Computed values

r²SCAN predicts that an interstitial N2 molecule in amorphous In-Ga-Zn oxide (In:Ga:Zn = 5:1:6) (charge 0, as an N2 molecule, with N bonded to no metal, and N bonded to no metal) (remark: a learned potential made the glass) has a nitrogen–nitrogen bond length of 1.096 Å, a highest harmonic vibrational frequency of the defect atoms (host fixed) of 2358 1/cm and an average partial charge of that nitrogen from Bader analysis of -0.05 e.